Task: estimate the r2SCAN+rVV10 result for polar orthorhombic (Pca21) Hf0.5Zr0.5O2 with Sc on 12.5% of the cation sites and compensating vacancies on 3.12% of the O sites ((001) film at +2% biaxial strain, one quasi-random Hf14Zr14Sc4O62 cell, uniform polarization reversal through the tetragonal structure) (remark: this method missed its lab check; the tetragonal structure is distorted; real films switch at far lower fields).
Answer: intrinsic coercive field from the path's steepest slope (forward) 6.7 MV/cm and intrinsic coercive field from the path's steepest slope (backward) 5.6 MV/cm

Q: What does r2SCAN+rVV10 give for phosphorus-substituted GaN in the wurtzite structure at an anion-site concentration of 4.17% (stress-free conditions, Ga48P2N46 computational cell, concerted polarization reversal of the whole cell via the layered hexagonal geometry) (remark: this method missed its lab check; real films switch at far lower fields)?
A: The intrinsic coercive field from the path's steepest slope (forward) is 38.9 MV/cm and the intrinsic coercive field from the path's steepest slope (backward) is 38.8 MV/cm.